{"compound": "a-SiO2 (normal density, bond-switching model)", "system": "reaction Si-O + HBr → Si-Br + H-O of one molecule with one Si-O bond, at one 1.61 Å bond picked as typical, with the attacked Si bonded to 4 O, and the leaving O to 2 Si at an angle of 146° to the bond, at the transition state", "method": "r2SCAN+rVV10", "remark": "the glass is a bond-switching model; the attacked bond doesn't fully break", "imaginary wavenumber with the rest of the glass held still [cm-1]": 66, "distance from the attacked Si to the leaving O [Å]": 1.78, "distance from the attacked Si to the molecule's Br [Å]": 2.71, "distance from the molecule's Br to the transferred H [Å]": 1.80, "distance from the leaving O to the transferred H [Å]": 1.07}
{"compound": "a-HfSiO4", "system": "reaction Si-O + CH3OH → Si-OCH3 + H-O of one molecule with one Si-O bond, at one 1.62 Å bond picked as typical, with the attacked Si bonded to 4 O, and the leaving O to 2 Si at an angle of 133° to the bond, at the transition state", "method": "r2SCAN+rVV10", "remark": "a learned potential made the glass", "imaginary wavenumber with the rest of the glass held still [cm-1]": 677, "distance from the attacked Si to the leaving O [Å]": 2.05, "distance from the attacked Si to the molecule's O [Å]": 1.76, "distance from the molecule's O to the transferred H [Å]": 1.13, "distance from the leaving O to the transferred H [Å]": 1.31}